Compound & Symmetry & System & Functional & Remark & Result & experiment \\
\hline
β-Si3N4(0001) with 6.0 NH2 and 6.0 NH per nm² & - & reaction N-H* + SiI4 → N-SiI3* + HI (first ligand exchange), 1.50 nm² cell & transition-state theory on r2SCAN+rVV10 & this method missed its lab check on barriers; a lower path may exist & log10 of the rate constant of crossing the barrier in s⁻¹ (from the adsorbed state, 300 °C) 2.6; log10 of the rate constant of crossing the barrier in s⁻¹ (from the adsorbed state, 400 °C) 3.9 & - \\
InGaZnO$_{4}$ in the amorphous state & - & In atom (neighbours O at 2.09, 2.12, 2.20 and 2.27 Å; H at 1.82 Å; nearest metal Zn at 3.02 Å; 1.82 Å from the defect) at interstitial H (charge -1; as H on metal; nearest metals In at 1.8 Å, In at 2.0 Å, Ga at 2.7 Å, Zn at 2.7 Å and Zn at 3.0 Å) & HSE06 ΔSCF on r2SCAN geometries & not checked against measurements; a learned potential made the glass; usually not the lowest form at this charge; includes a lasting rearrangement of the glass; without the cell's charged background, about 0.2 eV higher per unit of positive charge & core-level In 3d binding-energy shift (relative to its element's mean in the defect-free film) 0.18 eV & - \\
the reaction Ru(tmm)(CO)3* → Ru(tmm)(CO)2* + CO* on Ru/Si-terminated CsCl-type RuSi(110) & - & tmm: trimethylenemethane & r2SCAN+rVV10//rev-vdW-DF2 & this method puts whole depositions too far uphill & reaction energy (each species adsorbed separately) -2.47 eV & - \\
fluorinated α-Al2O3(0001), with 10.2 F per nm² & - & ligand transfer F* + AlCl(CH3)2 → Cl* + AlF(CH3)2, which hands Cl to a top Al atom (originally bonded to 2 O and 2 F), 1.37 nm² cell & r2SCAN+rVV10 & this method missed its lab check on barriers; a higher saddle may lie on the way; a lower path may exist; the starting site has a lower form & activation barrier (from the adsorbed state) 0.12 eV; transition-state energy (relative to the separated reactants) -1.65 eV; reverse barrier (from the adsorbed products) 0.38 eV; overall barrier (largest rise from any state to a later one, desorption included) 2.02 eV & - \\
aqueous cleavage of the Si-O bond of SiF2-O in the ring SiF2O(SiH2O)3 (a cluster model of SiO2) by water (helped by H3PO4) & - & with 3 extra explicit water molecules and 1 M etchant, via an associative route & ωB97M-V/SMD//B3LYP-D4 & this method missed its lab check & electronic energy of the product complex relative to the separated reactants -32.3 kJ/mol & - \\
CaPtSi & #198 & structure optimized with r2SCAN & r2SCAN + Boltzmann transport with a constant relaxation time & this method missed its lab check on Hall coefficients for a constant mean free path & ordinary weak-field Hall coefficient at 295 K (negative if electron-like) 11.6 ×10⁻¹⁰ m³/C & - \\
wurtzite-structure AlN containing 4.17 at.% boron and 4.17 at.% yttrium relative to total cations & - & unstressed, disorder represented by a single Al$_{44}$B$_{2}$Y$_{2}$N$_{48}$ quasirandom cell & DFT-LDA & the same calculation in r2SCAN+rVV10 missed its lab check & electromechanical coupling kt² 8.2 % & - \\
third transition state in the aqueous cleavage of the Si-Si bond of Si(SiH3)F2-SiH3 (a cluster model of silicon) by F⁻ & - & 3 further explicit waters, etchant at 1 mol/L, associative path; at this point: Si-O forms and H transfer & ωB97M-V/SMD//B3LYP-D4 & - & intrinsic atomic orbital charge on the central Si 1.64 e; intrinsic atomic orbital charge on the leaving Si -0.26 e; Si-O Wiberg bond order (forming bond) 0.23 & - \\
gaseous GaMe2Et & - & name: ethyldimethylgallium & ωB97M-V//ωB97X-D3(BJ) & - & C 2p share of the orbital emptied by vertical ionization 71 %; H 1s share of the orbital emptied by vertical ionization 12 %; Ga 4p share of the orbital emptied by vertical ionization 10 %; root-mean-square radius of the orbital emptied by vertical ionization 2.0 Å & - \\
HfO$_{2}$, polar orthorhombic phase (Pca21) & - & -1% biaxially strained (001) film, homogeneous polarization reversal by polar/spacer layer interchange & GGA-PBEsol & not checked against measurements & switching barrier 82.8 meV per formula unit; spontaneous polarization (half the charge switched along c) 57.5 μC/cm² & - \\
C-adsorbed CuAl$_{2}$(110) (θ phase, Al-terminated, one adatom per supercell) & - & cut with its top layer 1.35 Å above the next (Al) layer, termination variant 1, 163 Å² surface cell & r²SCAN & - & mean Al-C bond length between added atoms and the substrate 2.03 Å; mean Cu-C bond length between added atoms and the substrate 2.26 Å & - \\
amorphous indium gallium zinc oxide with an atomic ratio of In:Ga:Zn = 1:3:6 & - & O atom (bonded to 2 Ga and 1 Zn; 2.03 Å from the defect) at an O vacancy (charge +2; the missing O was bonded to 1 Ga and 2 Zn; nearest metals Ga at 1.8 Å, Zn at 2.6 Å, Zn at 3.0 Å, Zn at 3.3 Å and Zn at 3.5 Å) & HSE06 on r2SCAN geometries & such values missed their lab check; a learned potential made the glass; includes a lasting rearrangement of the glass & quadrupole coupling C_Q of ¹⁷O -5.66 MHz & - \\
antipolar o-ZrO$_{2}$ (Pbca) with 3.12% Sr cation substitution compensated by 1.56% vacancies on the O sublattice & - & lattice-matched to the polar phase's (001) plane under -3% biaxial strain, own minimum-energy orientation, cation disorder from a single Zr$_{31}$SrO$_{63}$ SQS & r²SCAN & not checked against measurements & shortest edge of the pseudocubic cell 4.925 Å; middle edge of the pseudocubic cell 5.138 Å; longest edge of the pseudocubic cell 5.331 Å & - \\
hcp Ru (11$\bar{2}$1)[1$\bar{1}$00] symmetric tilt grain boundary containing Zn & - & one solute per 0.84 nm² of GB, occupying the most loosely packed Ru site & r²SCAN & this method missed its lab check & segregation energy from a substitutional site in bulk Ru (negative if bound) -0.57 eV & - \\
P42/mnm phase of SnO$_{2}$ containing 1.7×10²¹ molybdenum atoms per cm³ in place of 6.25% of its tin atoms & - & neutral dopants arranged periodically, fixed undoped r2SCAN cell, without spin-orbit interaction & HSE06 on r2SCAN geometries & not checked against measurements & mean energy of the second-lowest minority-spin Mo d level in the conduction band (above the valence band edge) 5.66 eV; bottom of the second-lowest minority-spin Mo d level in the conduction band (above the valence band edge) 5.56 eV; top of the second-lowest minority-spin Mo d level in the conduction band (above the valence band edge) 5.84 eV; filling of the second-lowest minority-spin Mo d level in the conduction band 0.0 %; share on Mo of the second-lowest minority-spin Mo d level in the conduction band 61 % & - \\
Co & P63/mmc & - & GGA-PBEsol & - & cohesive energy 5.82 eV/atom & Co (hcp, P63/mmc): cohesive energy = 102 kcal/mol (heat of sublimation) \\
*Al(N(CH$_{3}$)$_{2}$)3I → *Al(N(CH$_{3}$)$_{2}$)3 + *I on Al$_{3}$Sc(111) (Al/Sc termination) & - & - & rev-vdW-DF2 & this method missed its lab check & activation barrier from the adsorbed reactant 0.35 eV & - \\
W & Im-3m & in shear on (123) along [-1-11], other stresses relaxed & r²SCAN & - & distance between the W-W neighbours that the load stretches most (at 0% shear strain) 3.167 Å; distance between the W-W neighbours that the load stretches most (at 1.4% shear strain) 3.187 Å; distance between the W-W neighbours that the load stretches most (at 3.5% shear strain) 3.218 Å; distance between the W-W neighbours that the load stretches most (at 7% shear strain) 3.273 Å; distance between the W-W neighbours that the load stretches most (at 10.5% shear strain) 3.332 Å; distance between the W-W neighbours that the load stretches most (at 14% shear strain) 3.393 Å & - \\
gaseous SnCl(OH) & - & name: chloro(hydroxo)tin & ωB97X-D3(BJ) & - & Hirshfeld charge on the Sn atom 0.52 e; Hirshfeld charge on the Cl atom -0.28 e; Hirshfeld charge on the hydroxo ligand -0.24 e & - \\
hydrogen-covered Si$_{0.75}$Ge$_{0.25}$ (001) surface with 2×1 periodicity, apart from the reaction site, with in-plane lattice constrained to silicon (ε = −1.0%) & - & reaction Si2H6(g) → SiH3* + SiH3* (dissociative adsorption; SiH3 goes to the Si atom and SiH3 to the Ge atom) at the two atoms of one dimer (bare Si and bare Ge), A = 2.36 nm² per surface cell & transition-state theory on HSE06-D3(BJ)//r2SCAN+rVV10 & r2SCAN+rVV10 missed its lab check on barriers; one random arrangement of the alloy & log10 of the rate constant of crossing the barrier in s⁻¹ (from the adsorbed state, 800 °C) 9.5; log10 of the rate constant of crossing the barrier in s⁻¹ (from the adsorbed state, 1000 °C) 10.0 & - \\
amorphous indium gallium zinc oxide with an atomic ratio of In:Ga:Zn = 2:1:3 & - & In atom (with a share of the trapped electrons; neighbours O at 2.20, 2.28 and 2.34 Å; nearest metal Ga at 3.21 Å; 1.92 Å from the defect) at an O vacancy (charge 0; the missing O was bonded to 2 In, 1 Ga and 1 Zn; nearest metals In at 1.9 Å, In at 2.2 Å, Ga at 2.4 Å, Zn at 3.0 Å and Zn at 3.4 Å) & HSE06 ΔSCF on r2SCAN geometries & not checked against measurements; a learned potential made the glass; includes a lasting rearrangement of the glass & core-level In 3d binding-energy shift (relative to its element's mean in the defect-free film) -0.49 eV & - \\
native oxide of tungsten, modeled as amorphous WO$_{3}$ with 4.1 OH per nm² & - & reaction BuSH → SBu* + H* (by S-H scission; BuSH = butanethiol), A = 1.46 nm² per cell & ωB97M-V//r2SCAN+rVV10 & not checked against measurements; one patch of a glass that a learned potential made & reaction energy (from the separated reactants to the adsorbed products) -0.31 eV & - \\
amorphous In-Ga-Zn oxide (In:Ga:Zn = 1:4:1) & - & O vacancy holding one H (charge 0; as H on metal; the missing O was bonded to 1 In, 1 Ga and 1 Zn; nearest metals Ga at 1.7 Å, In at 1.8 Å, Zn at 2.1 Å, Ga at 3.5 Å and Zn at 3.6 Å) & HSE06 on r2SCAN geometries & not checked against measurements; a learned potential made the glass; it may ionize in a larger cell; this form is never the stable one in HSE06 & standard deviation of the whole ESR pattern from In, Ga and H hyperfine splittings 198.6 mT; standard deviation of the whole ESR pattern from In, Ga and H hyperfine splittings (without the nucleus that adds most) 46.8 mT; participation ratio of the spin (as a share of a cell of about 170 atoms) 0.047 & - \\
reaction InH$_{2}$I⁺(g) → InH$_{2}$⁺(g) + I(g) & - & - & ωB97M-V//ωB97X-D3(BJ) & not checked against measurements & dissociation energy at 0 K 0.75 eV & - \\